Simulation summary

At the BLYP level, Sn3Si5 (R3m) shows an atomic volume of 27.6 A^3/atom.
At the HSE level, TaAu5 (C2/m) (at 12 GPa) shows an atomic volume of 16.5 A^3/atom.
At the GGA-PBEsol level, CsRb3K2As2 (P3m1) (-1% uniaxial strain along [0001]) shows an atomic volume of 40.1 A^3/atom.
At the HSE level, Sn6STe5 (P-3m1) (at 1 GPa) shows an atomic volume of 30.2 A^3/atom.
At the r²SCAN level, LiScPb2O6 (R3) (-0.8% uniaxial strain along [11-20]) shows an atomic volume of 12.5 A^3/atom.
According to HSE, CoSi (P21/c) has an atomic volume of 10.4 A^3/atom.
According to SevenNet-0 (machine-learned potential), Ta2NbCN2 (Imm2) has an atomic volume of 11.8 A^3/atom.
According to r²SCAN, CdIn2GeSbAs3 (Cm) (-1.5% uniaxial strain along [010]) has an atomic volume of 28.2 A^3/atom.
At the HSE level, KRbZrClI3Br2 (P1) shows an atomic volume of 40.5 A^3/atom.
According to HSEsol, Al5AsSb4 (R3m) (at 1.5 GPa) has an atomic volume of 26.8 A^3/atom.
According to GGA-PBEsol, ZnIn2Te2Se2 (C2) has an atomic volume of 29.8 A^3/atom.
According to GGA-PBEsol, Ga2AlIn2Sb5 (R3m) has an atomic volume of 31.1 A^3/atom.